crystal & symmetry & case & functional & remark & result \\
\hline
protonolysis reaction BCl(CH3)2(g) + HCl(g) → BCl2CH3(g) + CH4(g) & - & - & transition-state theory with Eckart tunneling on ωB97M-V//ωB97X-D3(BJ) & this method missed its lab check on rates & log10 of the rate constant in cm³ molecule⁻¹ s⁻¹ (100 °C, high-pressure limit) -28.9; log10 of the rate constant in cm³ molecule⁻¹ s⁻¹ (200 °C, high-pressure limit) -25.7; log10 of the rate constant in cm³ molecule⁻¹ s⁻¹ (300 °C, high-pressure limit) -23.5; log10 of the rate constant in cm³ molecule⁻¹ s⁻¹ (400 °C, high-pressure limit) -21.9 \\
adatom of vanadium on free-standing monolayer 2H-WS2 & - & - & rev-vdW-DF2 & - & most stable charge with Fermi level in mid gap 0.00 e \\
cubic Y2O3 & Ia-3 & Hf on Y's site next to N on O's site, charge 0, C1 symmetry, local vibrational mode: the only one & r2SCAN & - & share of the mode's kinetic energy (on the defect's N) 0.74; share of the mode's kinetic energy (on an O 2.82 Å from the defect's N) 0.03; share of the mode's kinetic energy (on an O 2.81 Å from the defect's N) 0.03; angle of the motion from a ⟨110⟩ direction (for the defect's N) 7 degrees \\
ZnS & F-43m & fully relaxed (111)[11-2] shear deformation & r2SCAN & - & strain energy (at 21% shear strain) 57.6 meV/atom; strain energy (at 24.5% shear strain) 75.4 meV/atom; strain energy (at 28% shear strain) 94.7 meV/atom; strain energy (at 31.5% shear strain) 115.2 meV/atom; strain energy (at 35% shear strain) 137.0 meV/atom; strain energy (at 38.5% shear strain) 159.9 meV/atom \\
bare (1-102) surface of α-Al2O3 & - & C atom (bonded to 3 H and C) of intact adsorbed acetic acid, θ = 0.82 nm⁻² & r2SCAN ΔSCF on r2SCAN+rVV10 geometries & not checked against measurements; at best metastable, as a reacted form is lower & core-level C 1s binding-energy shift (relative to C bonded to 3 H and C in gaseous AcOH) -1.08 eV; initial-state part of the C 1s shift (relative to C bonded to 3 H and C in gaseous AcOH) 0.01 eV; final-state (screening) part of the C 1s shift (relative to C bonded to 3 H and C in gaseous AcOH) -1.09 eV \\
dissociation of adsorbed MoCl5 into adsorbed MoCl4 and Cl on I-covered, Si-terminated tetragonal MoSi2(112) (5.6 I nm⁻²) & - & slab area 1.24 × 10⁻¹⁴ cm² per cell & rev-vdW-DF2 & this method missed its lab check on clean surfaces' barriers; the surface itself rearranges; the layer rearranges into a higher form than its reference, and a lower one may exist; the search may have missed a lower arrangement of the layer; it binds differently on the clean surface & energy of the transition state less that on the clean surface, both relative to the gas 2.62 eV \\
hydroxylated (-111) surface of monoclinic HfO2 with 2.3 terminal and 2.3 bridging OH groups per nm² & - & Al atom (in C3H8AlO2; bonded to 2 O, and to 2 O of the surface) of the adsorbed product of the step O-AlMe(OiPr)* + H2O → O-Al(OH)(OiPr)* + CH4 (earlier: AlMe2(OiPr) monomer binds at O-H and loses Me as CH4), θ = 0.76 nm⁻² & r2SCAN ΔSCF on r2SCAN+rVV10 geometries & not checked against measurements; the product may have lower forms & core-level Al 2p3/2 binding-energy shift (relative to Al bonded to O and 2 C in gaseous AlMe2(OiPr)) -0.47 eV; initial-state part of the Al 2p3/2 shift (relative to Al bonded to O and 2 C in gaseous AlMe2(OiPr)) 0.45 eV; final-state (screening) part of the Al 2p3/2 shift (relative to Al bonded to O and 2 C in gaseous AlMe2(OiPr)) -0.92 eV \\
gas-phase reaction of the precursor Ir(hfac)(CO)2 with the co-reactant H2O, giving IrH(hfac)(OH)(CO)2 by oxidative addition & - & hfac: hexafluoroacetylacetonate & PBE0-D3(BJ)//ωB97X-D3(BJ) & the same calculation in ωB97M-V missed its lab check on activation energies & activation enthalpy at 298 K (from separated reactants, singlet path) 154.4 kJ/mol \\
AlN & - & aluminum-site vanadium, lowest formation energy configuration for each q & r2SCAN & not checked against measurements & lowest principal value of the elastic dipole (positive if it expands the crystal) (charge +1, Fermi level at the valence band top) -0.7 eV; middle principal value of the elastic dipole (positive if it expands the crystal) (charge +1, Fermi level at the valence band top) 0.4 eV; highest principal value of the elastic dipole (positive if it expands the crystal) (charge +1, Fermi level at the valence band top) 6.4 eV \\
bare molybdenum (110) substrate & - & band of the C-C stretch of CH3 bonded to C (mixed with the rock of CH3 bonded to C; skeletal bend at S bonded to C and three Mo; one mode per cell) at the reacting site after the step EtSH → SEt* + H* (EtSH dissociates at a bond to H), computational cell 1.1 nm² in area & r2SCAN+rVV10 & not checked against measurements; the product may have lower forms & infrared intensity (per cell, field normal to the surface) 1.2 km/mol \\
bare copper (110) substrate & - & gain peak (mostly the rock of CH3 bonded to N) in the infrared difference spectrum (after less before, reacting groups only, field normal to the surface, 20 cm-1 line width) of the step SiMe3(NMe2) → SiMe3* + NMe2*, computational cell 1.1 nm² in area & r2SCAN+rVV10 & such values missed their lab check in r2SCAN+rVV10; the product may have lower forms & harmonic wavenumber 1225 cm-1 \\
ruthenium on Si sites in the tetragonal WSi2(110) / Ti-terminated TiN(111) coincidence interface & - & one solute per 0.71 nm² of interface, lattice-matched at 4:9 surface cells with a 0.2° twist, mismatch strain of 1.2% and 0.4% taken up by TiN & r2SCAN & not checked against measurements; an idealized interface, with no sites tried inside the TiN; the conductor would break within itself first & free-surface segregation energy from a substitutional site in bulk WSi2 (negative if bound) (solute on the TiN fracture surface) -1.70 eV \\
attack of HF on SiF3-OHf(OH)3 (a cluster representing hafnium silicate) that breaks the Si–O bond in water & - & 3 additional explicit water molecules, 1 M etchant, associative mechanism & ωB97M-V/SMD//B3LYP-D4 & this method missed its lab check; the metal has fewer neighbors than in many solids, so may react far more easily than its film; the metal may hold too few waters; forms with a further bridge, which can be much lower, were left out & Gibbs energy barrier at 25 °C (largest rise from the reactants or any minimum reached first) 43.3 kJ/mol; log10 of the Eyring rate per bond in s⁻¹ (25 °C, 1 mol/L of etchant) 5.2 \\
4H-SiC & - & defect pair of carbon-site sulfur and silicon-site boron (S_C–B_Si), 4H polytype, charge 0, spin 1/2, on the hexagonal site of C and the hexagonal site of Si, about Cs symmetry, nucleus: S with 1 B at 2.09 Å and 3 Si at 2.18 to 2.23 Å, part of the defect, 2.23 Å from the atom with the most spin & DD-PBE0 on HSE06 geometries & the cell is far too small for this state; sensitive to the k-mesh; the isotropic part lacks core polarization & isotropic ³³S hyperfine coupling a 52.0 MHz; axial ³³S hyperfine coupling b (A∥ = a + 2b) 1.61 MHz \\
the gas-phase abstraction SnCl4 + SiCl3 → SnCl3 + SiCl4 & - & - & r2SCAN-D4//ωB97X-D3(BJ) & - & reaction enthalpy at 298 K -108.2 kJ/mol \\
InP & - & indium-site palladium (Pd_In), total magnetic moment 2 μB for q = +1 and 3 μB for q = 0 & DD-r2SCAN & the same atoms are lower as another defect; the spin is unsure; such values missed their lab check & relaxation energy (charge +1, from the geometry of charge 0) 0.09 eV; Huang Rhys factor (charge +1, from the geometry of charge 0) 5.0; effective phonon energy (charge +1, along the +1/0 configuration coordinate) 13 meV; relaxation energy (charge 0, from the geometry of charge +1) 0.11 eV; Huang Rhys factor (charge 0, from the geometry of charge +1) 5.8; effective phonon energy (charge 0, along the +1/0 configuration coordinate) 15 meV \\
bilayer of a-Al2O3 on top of a-InGa3Zn2O8 & - & O atom (bonded to 2 Ga at 1.85 Å and 1 Zn at 1.92 Å; 2.8 Å from the defect's centre; 1.4 Å into the amorphous InGa3Zn2O8 from the interface) at interstitial O (charge -2; 0.8 Å into the amorphous InGa3Zn2O8 from the interface) in a stack & PBEsol ΔSCF on HSE06 geometries & atoms' shifts narrowly missed their lab check; one small model of the interface; includes a wider rearrangement of the stack; atoms move off their sites & core-level O 1s binding-energy shift (relative to the mean line inside the amorphous InGa3Zn2O8 without the defect) -0.88 eV; initial-state part of the O 1s shift (relative to the mean line inside the amorphous InGa3Zn2O8 without the defect) -1.09 eV; final-state (screening) part of the O 1s shift (relative to the mean line inside the amorphous InGa3Zn2O8 without the defect) 0.21 eV \\
Ni & Fm-3m & unsupported (111) film with a thickness of 1.4 nm, made, 7-atomic-layer film with current flowing along [10-1] at 300 K & PBEsol & not checked against measurements & ballistic conductance per width 29.2 G₀/nm; ballistic conductance per cross-sectional area 1.62 ×10¹⁵ S/m²; ratio to the bulk's ballistic conductance per area 0.850; ratio to the bulk's conductivity (at the same constant relaxation time) 0.825; share of the ballistic conductance in the majority spin channel 32 % \\
indium zinc oxide (amorphous, 2 In per 1 Zn) & - & O atom (of those within 4 Å) whose 1s level changes most at an O vacancy holding one H (charge +1) & HSE06 on r2SCAN geometries & such values missed their lab check; a learned potential made the glass; some sites aren't minima in HSE06; some sites include a lasting rearrangement of the glass & size of the quadrupole coupling C_Q of ¹⁷O (mean over the 7 sites where it's bonded to 4 In) 2.28 MHz \\
the reaction Al(N(CH3)2)2* → Al(N(CH3)2)* + N(CH3)2* on Al-terminated D023-ZrAl3(110) & - & - & RPBE//rev-vdW-DF2 & this method puts whole depositions too far uphill & reaction energy (each species adsorbed separately) 0.03 eV \\
clean GaAs(110) & - & etch step *Ga + *AsH2 + HCl(g) → *Ga-Cl + AsH3(g) (HCl turning AsH2 into AsH3; once the site has reacted with 2 HCl), simulation box with 1.35 nm² in-plane area & transition-state theory on HSE06-D3(BJ)//r2SCAN+rVV10 & not checked against measurements; a lower path may exist; the products lie above the transition state & log10 of the rate of crossing the barrier in s⁻¹ (from the gas at 1 Torr, per free site, 25 °C) -1.7; log10 of the rate of crossing the barrier in s⁻¹ (from the gas at 1 Torr, per free site, 250 °C) 0.3; log10 of the rate of crossing the barrier in s⁻¹ (from the gas at 1 Torr, per free site, 600 °C) 1.6; log10 of the rate constant of crossing the barrier in s⁻¹ (from the adsorbed state, 25 °C) -1.0; log10 of the rate constant of crossing the barrier in s⁻¹ (from the adsorbed state, 250 °C) 5.0; log10 of the rate constant of crossing the barrier in s⁻¹ (from the adsorbed state, 600 °C) 8.2 \\
zinc-blende Si0.5Ge0.5 & - & copper at an interstitial site (Cu_i), alloy with ordered site occupancy, spin-only moment 0 μ_B at charge state +1, 1 μ_B at charge state 0 & r2SCAN & this method missed its lab check & transition level above valence band (+1/0) 0.56 eV; transition level below conduction band (+1/0) 0.21 eV \\
ZrO2(-111) (monoclinic, clean surface) & - & surface O atom (bonded to H and 2 Zr; 0.1 Å above the adsorbate-free surface's top heavy atom) beside reacted SiMe3(OH) (split into C3H9OSi (on Zr) and H (on O)), θ = 0.75 nm⁻² & HSE06 ΔSCF on r2SCAN+rVV10 geometries & its lab check passed, but had no case like this; other products may be lower & core-level O 1s binding energy (from the vacuum level of the adsorbate-free surface, calibrated to one measured line) 536.56 eV; core-level O 1s binding-energy shift (relative to the substrate's own line) 1.38 eV \\
Mo3Si & Pm-3n & dissolved K, rich limits set by the pure elements or spontaneous vacancies, ignoring other compounds & PBEsol on r2SCAN geometries & the same calculation in r2SCAN missed its lab check & equilibrium activation energy of diffusion by Mo vacancies, from its most stable site (Mo-rich) 4.42 eV; equilibrium activation energy of diffusion by Mo vacancies, from its most stable site (Si-rich) 3.93 eV \\
otherwise clean AlAs(110) surface & - & reaction AsH3(g) + CH3* → AsH2* + CH4(g) (exchange with a surface group; the molecule's H atom bonds to the surface group's C atom, and the rest of the molecule stays on the surface) at a surface Al atom, neighbouring As atom carrying H, lateral cell area 1.36 nm² & RPBE//r2SCAN+rVV10 & not checked against measurements & activation barrier (from the adsorbed state) 0.99 eV; transition-state energy (relative to the separated reactants) 0.74 eV; reverse barrier (from the adsorbed products) 1.26 eV \\
bare Co(0001) slab & - & Si atom (in SiH3; bonded to 3 H, and to 3 Co of the surface) of the adsorbed product of the step SiH3(NiPr2) → SiH3* + NiPr2*, θ = 1.19 nm⁻² & PBEsol ΔSCF on r2SCAN+rVV10 geometries & not checked against measurements; the product may have lower forms & core-level Si 2p3/2 binding-energy shift (relative to Si bonded to 3 H and N in gaseous SiH3(NiPr2), after adding the adsorbate-free surface's work function) -1.53 eV \\
reaction HfCp(NH)Cl2* → HfCpNCl2* + H* on Hf/N-terminated HfN(100) & - & - & harmonic transition-state theory on optB88-vdW//rev-vdW-DF2 & the same calculation in rev-vdW-DF2 missed its lab check on barriers; the barrier may be too low, as DFT didn't follow the whole path & log10 of the forward rate constant in s⁻¹ (200 °C) -1.0; log10 of the forward rate constant in s⁻¹ (300 °C) 1.5; log10 of the forward rate constant in s⁻¹ (400 °C) 3.3; log10 of the backward rate constant in s⁻¹ (300 °C, per site at unit coverages) 3.4 \\
the gas-phase ligand exchange AlH(CH3CH(CH3)O)(CH3) + SiH4 → AlH2(CH3CH(CH3)O) + SiH3CH3 & - & - & transition-state theory with Eckart tunneling on ωB97M-V//ωB97X-D3(BJ) & not checked against measurements & log10 of the reaction probability per collision (100 °C, high-pressure limit) -20.8; log10 of the reaction probability per collision (200 °C, high-pressure limit) -17.5; log10 of the reaction probability per collision (300 °C, high-pressure limit) -15.3; log10 of the reaction probability per collision (400 °C, high-pressure limit) -13.7 \\
gaseous PMe2(NiPr2) & - & name: (diisopropylamino)dimethylphosphine & G0W0@ωB97X-D3(BJ)//ωB97X-D3(BJ) & - & binding energy of occupied level 7 (counted from the highest, with levels of like energy grouped) 12.8 eV; binding energy of occupied level 8 (counted from the highest, with levels of like energy grouped) 13.6 eV; binding energy of occupied level 9 (counted from the highest, with levels of like energy grouped) 14.1 eV; binding energy of occupied level 10 (counted from the highest, with levels of like energy grouped) 14.3 eV; binding energy of occupied level 11 (counted from the highest, with levels of like energy grouped) 14.6 eV; binding energy of occupied level 12 (counted from the highest, with levels of like energy grouped) 14.9 eV \\
O_i near the amorphous SiO2/amorphous InGaZnO4 interface, model 2 & - & 6.3 Å into the amorphous InGaZnO4 from interface 2, bonded to 1 Ga + 1 In + 1 Zn at charge +2, bonded to 1 Ga + 1 In + 1 Zn at charge -2 & HSE06 & one site in one model; a metastable level; the defect moves or rebonds away from this site; not converged with the cell's size; its depth differs with its charge; this method missed its lab check & transition level above valence band of amorphous InGaZnO4 (-1/-2) 1.37 eV; transition level below conduction band of amorphous InGaZnO4 (-1/-2) 1.25 eV; transition level above valence band of amorphous SiO2 (-1/-2) 2.12 eV; transition level below conduction band of amorphous SiO2 (-1/-2) 5.35 eV \\
cubic diamond (C) & - & defect pair of the carbon self-interstitial and a substitutional tin dopant (C_i–Sn_C), charge -2, Cs symmetry, local vibrational mode: the 3rd highest of 6 found about its light atoms, mostly of atoms other than the defect's C & r2SCAN & the defect has a further local mode, which wasn't calculated & harmonic wavenumber 1508 cm-1; harmonic wavenumber (¹³C in place of ¹²C at a C 1.38 Å from the defect's C) 1483 cm-1 \\
a shorted capacitor of polar (Pca21) HfO2 (001) between W(110) electrodes & - & 8 cation planes thick, bcc W strained to fit the film, abrupt single-domain model, polarization counted from cubic fluorite, with 1/2 O added for each outermost cation at its top interface, polarized away from the top interface & TASK on r2SCAN+rVV10 geometries & the same calculation in HSE06 missed its lab check & electron barrier (interface that the polarization points away from) 2.54 eV; electron barrier (interface that the polarization points toward) 2.85 eV; hole barrier (interface that the polarization points away from) 3.31 eV; hole barrier (interface that the polarization points toward) 3.00 eV \\